Simulation summary

r2SCAN+rVV10 gives a bilayer of α-In2Se3-type In2S3 (fourfold side up) on α-In2Se3-type In2S3 (fourfold side down) midway between AbBcA BaCcB and AbBcA CbAaC stacking (-2% equibiaxial strain, bottom-up stacking notation, uppercase anions) (remark: not checked against measurements; a layer's own planes slip at some shifts, so it may keep its form only by symmetry) an energy relative to AbBcA BaCcB stacking of 18.19 meV per unit cell and an interlayer spacing between the facing atomic planes of 3.152 Å.